We ran DFT-r2SCAN on CdHg3Se4 (R3m) and found that its C44 is 11.99 GPa, its Poisson's ratio (Voigt–Reuss–Hill average) is 0.374, its isotropic aggregate VP is 3.084 km/s, its transverse wave speed cT in a polycrystalline solid is 1.385 km/s and its θD from elastic constants is 150.5 K. We ran SevenNet-l3i5 (machine-learned potential) on Yb2PdAuSb2 (P-4m2) and found that its C44 is 19.15 GPa, its Poisson's ratio (Voigt–Reuss–Hill average) is 0.362, its isotropic aggregate VP is 3.154 km/s, its transverse wave speed cT in a polycrystalline solid is 1.465 km/s and its θD from elastic constants is 168.2 K. We ran DFT (LDA) on ordered Ga₀.₅Al₀.₅As₀.₅Sb₀.₅ (P3m1) and found that its C44 is 28.64 GPa, its Poisson's ratio (Voigt–Reuss–Hill average) is 0.263, its hardness (Vickers, empirical estimate) is 5.249 GPa, its isotropic aggregate VP is 4.733 km/s, its transverse wave speed cT in a polycrystalline solid is 2.684 km/s and its θD from elastic constants is 302.9 K. When ScPt5Ga2 (I4/mmm) is calculated with PET-OMAD-S (machine-learned potential), the C44 is 83.12 GPa, the Poisson's ratio (Voigt–Reuss–Hill average) is 0.346, the isotropic aggregate VP is 4.195 km/s, the transverse wave speed cT in a polycrystalline solid is 2.035 km/s and the θD from elastic constants is 276.1 K.